Computed values

When an O atom (bonded to 2 In, 1 Ga and 1 Zn at 1.88 to 2.35 Å) in amorphous InGaZnO4 of low density (5.53 g/cm³) (defect-free, quenched sample 7) is calculated with LAK on r2SCAN geometries (remark: such values missed their lab check; a learned potential made the glass), the quadrupole coupling C_Q of ¹⁷O is -2.53 MHz.